monoclinic HfO2(001) on amorphous SiO2, Hf atom (bonded to 1 H at 2.06 Å and 7 O at 2.08 to 2.48 Å; bonded to the added H; 4.0 Å into the monoclinic HfO2 from the interface) at interstitial H (charge -1; 4.2 Å into the monoclinic HfO2 from the interface) in a stack by r2SCAN ΔSCF on HSE06 geometries (remark: atoms' shifts narrowly missed their lab check; one small model of the interface; the frozen core made Hf's shifts 21% too large in test molecules) => core-level Hf 4f binding-energy shift (relative to the mean line inside the monoclinic HfO2 without the defect) -0.25 eV